First-principles data

Calculations on NaSbTe2 (C2/c) with DFT-r2SCAN (remark: without LO-TO splitting) yield a highest zone-center phonon frequency of 157 cm-1. With r2SCAN+rVV10, we obtain for Tl4BaV2O8 (Cmc21) a volume of 19.2 Å³/atom.